## 3R-LaCuO$_2$, -0.75% biaxial strain in the (0001) plane
DFT (r2SCAN) results
calculated minimum vertical band gap: 2.804 eV

## WS$_3$ [P4/ncc]
DFT-PBEsol results
remark: doubtful
directionally averaged hole effective mass (harmonic mean): 1.424 mₑ

## InGaN2 [R3m]
DFT-PBEsol results
volume: 13.4 Å³ per atom

## CeTe$_3$, free-standing 2D crystal, -2% biaxial strain in its plane
r2SCAN+rVV10 results
remark: doubtful
magnetic moment per atom: 0.20 Bohr magnetons per atom

## HfMo$_3$N$_4$ [P$\bar{3}$m1]
DFT-PBEsol results
a-axis lattice constant: 2.876 Å
length of lattice vector c: 11.40 Å
ρ$_{calc}$: 10.62 g/cm³
average nearest-neighbor distance: 2.176 Å
shortest N nearest-neighbour distance: 2.165 Å
maximum distance from N to its first-shell neighbors: 2.244 Å

## PbSn$_9$ [C2], at 1 GPa
DFT (r2SCAN) results
DOS at E$_F$: 0.384 states/eV per atom

## Ga$_2$Al$_2$NAs$_3$ [P$\bar{4}$m2]
DFT-PBEsol results
formation energy per atom: -0.41 eV per atom

## SrBaF4 [P4/mmm]
GW (G0W0 from PBE) results
calculated minimum vertical band gap: 9.855 eV

## Li$_2$ZrWO$_6$ [R3]
PET-MAD-S 1.6 (machine-learned potential) results
incompressibility: 118 GPa

## HgPNI$_2$ [Amm2]
GLLB-SC results
directionally averaged hole effective mass (harmonic mean): 0.757 mₑ

## L12 PdCu$_3$ [Pm$\bar{3}$m]
DFT-PBE results
remark: without LO-TO splitting
highest Γ-point phonon frequency: 241 1/cm

## Co3Pd [P-6m2]
PET-OMat-S (machine-learned potential) results
volume: 12.1 Å³ per atom

## Ba$_5$Cl$_2$Br$_8$ [P4/n]
DFT (r2SCAN) results
formation energy per atom: -2.73 eV per atom

## TaMoN2 [P3m1]
DFT-PBEsol results
electronic density of states near the Fermi level (within about 0.2 eV): 0.592 states/eV per atom

## BaSnTi$_2$O$_6$ [P4/mmm]
DFT-PBEsol results
remark: without LO-TO splitting
highest Γ-point phonon frequency: 701 1/cm

## Pt$_3$NiGeSi$_3$ [Pm], at 16 GPa
PET-OMat-S (machine-learned potential) results
volume: 13.8 Å³ per atom

## Ga$_2$AlAs$_2$Sb [Cm]
hybrid DFT (HSE06) results
calculated band gap: 1.15 eV

## TiNbAlC [P$\bar{3}$m1]
DFT-PBE results
electronic density of states near the Fermi level (within about 0.2 eV): 0.313 states/eV per atom

## InGaP$_2$ [P3m1], -1% uniaxial strain along [1-100]
DFT-PBE results
average Poisson strain: 0.242 %

## Pb2ZrSnO6 [Amm2], -2% biaxial strain in the (100) plane
DFT (r2SCAN) results
maximum distance from O to its first-shell neighbors: 2.120 Å
(100) out-of-plane strain: 1.290 %

## C16 Zr2Ni [I4/mcm], -1.5% uniaxial strain along [100]
DFT-PBE results
length of lattice vector c: 5.252 Å
ρ$_{calc}$: 7.250 g/cm³
average nearest-neighbor distance: 2.704 Å
shortest Zr nearest-neighbour distance: 2.743 Å
maximum distance from Zr to its first-shell neighbors: 3.466 Å
average Poisson strain: 0.656 %
experiment: unstrained Zr2Ni (I4/mcm): density = 7.234 g/cm³ (single crystal, 293 K); unstrained Zr2Ni (tetragonal, I4/mcm): a = 6.425, c = 5.299 Å (X-ray diffraction)

## NbMoSn$_2$S$_8$ [Pmm2], +2.25% biaxial strain in the (010) plane
DFT (LDA) results
remark: doubtful: it includes the strain energy of another functional's geometry
total energy per atom referenced to zero strain: 10.96 meV/atom

## VZrN$_2$Cl [F222]
DFT (r2SCAN) results
maximum atom-resolved spin moment: 1.427 Bohr magnetons

## GeC$_5$Si$_2$ [Cm]
GFN1-xTB (tight binding) results
calculated minimum vertical band gap: 2.498 eV